Computed values

clean GaN(10-10) surface, surface Ga atom (bonded to 3 N, and to I of the adsorbate; level with the adsorbate-free surface's top heavy atom) beside reacted SiH2I2 (split into H2ISi (on Ga and N) and I (on Ga)), coverage 1.01 per nm²; r²SCAN+rVV10 (remark: other products may be lower); d_min(Ga–N) 1.92 Å; maximum Ga–N bond length 2.02 Å; surface–adsorbate Ga–I bond length 2.58 Å